{"formula": "Pr2FeCoSi6", "sg": "P4mm", "xc": "r2SCAN", "remark": "4f moments left out", "magnetic moment [μ_B/atom]": 0.0}
{"formula": "Th2SbO2", "sg": "I4/mmm", "xc": "r2SCAN", "magnetic moment [μ_B/atom]": 0.2}